DFT results

Experiment gives GaP (F-43m) a formation enthalpy of -24.4 kcal/mol (sphalerite, 298 K, dissociation pressure). DFT (LDA) predicts that gallium phosphide (GaP) has a formation energy per atom of -0.41 eV/atom.